Computed values

Formula, Space group, System, Functional, Remark, E_form [eV per atom]
NaNbSeS, "P-6m2, #187", -, PBE, doubtful: it includes the strain energy of another functional's geometry, -1.15
HfTaS2Te2, "P2/m, #10", "two-dimensional (2D) nanosheet, 1 monolayer", PET-MAD-S 1.6 (machine-learned potential), doubtful: it includes the strain energy of another functional's geometry, -1.03
Lu2VAsS8, "I-4m2, #119", -, vdW-DF-C09, -, -1.13
Zr3Ta2C5, "R-3m, #166", -, PET-OMAD-S (machine-learned potential), -, -0.90